Simulation summary

Calculations on the tetragonal TiPt5Ga(001) surface in P4/mmm, no. 123 (outermost layer half a plane of Ga, subsurface 2 Pt) with r2SCAN yield a surface relaxation Δz of the outer Ga atoms (relative to the slab center, outward positive) of -0.15 angstrom.
Calculations on vanadium at the Sn position in tetragonal MgBeSn2As4 in I-4, no. 82 (2d site at (0, 0.5, 0.75)) with r2SCAN+rVV10 with HSE06 band edges yield a number of unpaired electrons in the +1 charge state of 0.00, a number of unpaired electrons in the 0 charge state of 1 and a number of unpaired electrons in the -1 charge state of 2.
Calculations on the Y-F pair (Y_Hf–F_O) in orthorhombic hafnium oxide in Pca21, no. 29 with HSE06 (remark: shallow levels aren't counted) yield a highest stable charge state q_max of 1 e and a q_min (most negative stable charge) of -2 e.
With r2SCAN+rVV10 with HSE06 band edges, we obtain for S on the Mo site in molybdenite (molybdenum disulfide) in P63/mmc, no. 194 a number of unpaired electrons in the 0 charge state of 0.00, a number of unpaired electrons in the -1 charge state of 1 and a number of unpaired electrons in the -2 charge state of 0.00.